First-principles data

r2SCAN + SOC run on La2CoRuGe2 in No. 115 finished: La orbital magnetic moment (spin quantization axis along b) = -0.004 Bohr magnetons, Co orbital magnetic moment (spin quantization axis along b) = 0.023 Bohr magnetons, orbital moment of La for c-axis magnetisation = 0.000 Bohr magnetons, orbital moment of Co for c-axis magnetisation = 0.023 Bohr magnetons
r2SCAN + SOC run on Li4BiMnO6 in No. 5 finished: orbital magnetic moment of manganese with spins along [0.91 0.66 1] = -0.016 Bohr magnetons, orbital magnetic moment of manganese with spins along [0.85 −0.58 1] = -0.016 Bohr magnetons
r2SCAN + SOC run on K2Mn(PO4)2 in No. 147 finished: orbital moment of Mn for c-axis magnetisation = -0.017 Bohr magnetons, orbital moment per Mn atom (M ∥ a) = -0.016 Bohr magnetons
r2SCAN + SOC run on Cs2NaFeF6 in No. 225 finished: orbital moment of Fe for c-axis magnetisation = 0.013 Bohr magnetons, orbital moment per Fe atom (M ∥ a) = 0.013 Bohr magnetons
r2SCAN + SOC run on Tl2TcBr4Cl2 in No. 12 finished: orbital magnetic moment of technetium with spins along [0.86 0 1] = 0.038 Bohr magnetons, orbital magnetic moment of bromine with spins along [0.86 0 1] = 0.002 Bohr magnetons, Tc orbital magnetic moment (spin quantization axis along b) = 0.000 Bohr magnetons, Br orbital magnetic moment (spin quantization axis along b) = 0.002 Bohr magnetons
r2SCAN + SOC run on FeCoGa2 in No. 123 finished: orbital moment of Fe for c-axis magnetisation = 0.051 Bohr magnetons, orbital moment per Fe atom (M ∥ a) = 0.050 Bohr magnetons
r2SCAN + SOC run on Cu2MnSb in No. 123 finished: orbital moment of Mn for c-axis magnetisation = 0.023 Bohr magnetons, orbital moment per Mn atom (M ∥ a) = 0.016 Bohr magnetons
r2SCAN + SOC run on Co2RuZnC in No. 123 finished: orbital moment of Co for c-axis magnetisation = 0.040 Bohr magnetons
r2SCAN + SOC run on FeNi2AuN in P4/mmm finished: orbital moment of Fe for c-axis magnetisation = 0.047 Bohr magnetons, orbital moment per Fe atom (M ∥ a) = 0.011 Bohr magnetons, orbital moment per Au atom (M ∥ a) = 0.026 Bohr magnetons
r2SCAN + SOC run on YV2Fe10 in No. 71 finished: orbital moment of Y for c-axis magnetisation = -0.006 Bohr magnetons, orbital moment per Y atom (M ∥ a) = -0.004 Bohr magnetons
r2SCAN + SOC run on VRu3 in No. 194 finished: orbital moment of Ru for c-axis magnetisation = 0.009 Bohr magnetons, orbital moment per Ru atom (M ∥ a) = 0.005 Bohr magnetons
r2SCAN + SOC run on FeNiGa2 in No. 123 finished: orbital moment of Fe for c-axis magnetisation = 0.052 Bohr magnetons, orbital moment per Fe atom (M ∥ a) = 0.064 Bohr magnetons